DFT results

amorphous HfO2 with 6.7 OH per nm², reaction O-H* + HfCl4 → O-HfCl3* + HCl at a full inhibitor layer of phenylphosphonic acid (bound by PhPO3H2 + OH* → PC6H5O3* + H* + H2O; 3.3 per nm²), 1.19 nm² cell by r²SCAN+rVV10 (remark: an unconfirmed saddle; one patch of a glass that a learned potential made) -> TS bond length of the reacting H–Cl pair 1.44 Å, TS bond length of the reacting Hf–O pair 2.25 Å, TS bond length of the reacting O–H pair 1.42 Å, TS bond length of the reacting Hf–Cl pair 3.59 Å
bare W(110) slab, reaction C8H20NSi* → CH2* + C7H18NSi* at a full inhibitor layer of (tert-butyl)(dimethylamino)dimethylsilane (bound by SiMe2(tBu)(NMe2) → SiC8H20N* + ½ H2; 2.0 per nm²), surface cell area 1.48 nm² by optB88-vdW//r²SCAN+rVV10 (remark: r2SCAN+rVV10 missed its lab check on layers' densities and losses) -> energy barrier 0.61 eV
β-Si3N4(0001) with 6.0 OH and 6.0 NH per nm², carrying the product of O-H* + RuCp2 → O-Ru(C5H5)* + CpH, reaction Ru(C5H5)* + H2 → RuH(C5H5)* + H* (with that H on an atom that held the fragment), at a gas pressure of 10 Pa, in a 1.50 nm² simulation cell by transition-state theory on rev-vdW-DF2//r²SCAN+rVV10 (remark: not checked against measurements; a higher saddle may lie on the way; an unconfirmed saddle; from a constrained structure, not a true saddle; the product can fall back, so it assumes a further step that takes 1 s; the slab has a lower form) -> base-10 logarithm of the per-site net rate in s⁻¹ at 150 °C, assuming no competing reactions -12.2, base-10 logarithm of the per-site net rate in s⁻¹ at 250 °C, assuming no competing reactions -12.0, base-10 logarithm of the per-site net rate in s⁻¹ at 350 °C, assuming no competing reactions -11.9, base-10 logarithm of the per-site net rate in s⁻¹ at 450 °C, assuming no competing reactions -11.8
(0001) surface of wurtzite CoO bearing 5.7 bridging OH groups per square nanometre, representing cobalt native oxide, reaction Ru(PhEt)(Et-chd) → Ru(PhEt)* + Et-chd (Ru(PhEt)(Et-chd) = (1-ethyl-1,4-cyclohexadiene)(ethylbenzene)ruthenium), surface cell area 1.40 nm² by optB88-vdW//r²SCAN+rVV10 (remark: r2SCAN+rVV10 missed its lab check on barriers; a lower path may exist; crowded by its periodic images; this method nearly closes the oxide's gap) -> activation barrier from the adsorbed state 1.04 eV
clean (100) surface of TiN, tricarbonyl(trimethylenemethane)ruthenium adsorbed on a full inhibitor layer of 1,2-ethanedithiol (bound by ethanedithiol → C2H5S2* + ½ H2; 3.4 per nm²), less one molecule per cell,, surface cell area 1.78 nm² by r²SCAN+rVV10 (remark: the reference layer relaxed to a lower form) -> shortest distance from the molecule's O to the surface's Ti 2.29 Å, Ru height of the precursor above the pristine layer's top heavy atom 1.4 Å, Q$_{Bader}$(adsorbate) -0.08 e
amorphous SiO$_2$ with 4.1 OH per 100 Å² of surface, reaction O-[C10H23Si]* + HfCl4 → O-HfCl3* + [C10H23Si]Cl at a full inhibitor layer of (dimethylamino)dimethyl(octyl)silane (bound by SiMe2(nOct)(NMe2) + H* → SiC10H23* + C2H7N; 2.8 per nm²), surface cell area 1.45 nm² by r²SCAN+rVV10 (remark: not checked against measurements; one patch of a glass that a learned potential made; the slab has a lower form) -> ΔE$_{rxn}$ (separated reactants → adsorbed products) 1.23 eV, overall energy change of reaction from isolated reactants to isolated products 0.83 eV
clean (110) surface of NiAl, tricarbonyl(2,3-dimethylbutadiene)ruthenium adsorbed, surface cell area 0.92 nm² by optB88-vdW//r²SCAN+rVV10 (remark: not checked against measurements; the adsorbed molecule has a nearly broken bond) -> ΔE$_{ads}$ for the molecularly adsorbed state (negative = stable) -1.17 eV
ruthenium (0001) surface with an ordered (2×2) oxygen adlayer in hcp hollows at 1/4 monolayer coverage, reaction Hf(NMe2)4 → C8H23HfN4* + H* (by C-H scission, on the surface's metal atoms; Hf(NMe2)4 = tetrakis(dimethylamido)hafnium) at a full inhibitor layer of (dimethylamino)trimethylsilane (bound by SiMe3(NMe2) → SiC3H9* + C2H6N*; 1.1 per nm²), less one molecule per cell,, at a gas pressure of 10 Pa, in a 1.76 nm² simulation cell by transition-state theory on optB88-vdW//r²SCAN+rVV10 (remark: not checked against measurements; assumes that the H is carried off; with estimated vibrations) -> base-10 logarithm of the per-site net rate in s⁻¹ at 150 °C, assuming no competing reactions 3.6, base-10 logarithm of the per-site net rate in s⁻¹ at 250 °C, assuming no competing reactions 4.1, base-10 logarithm of the per-site net rate in s⁻¹ at 350 °C, assuming no competing reactions 4.0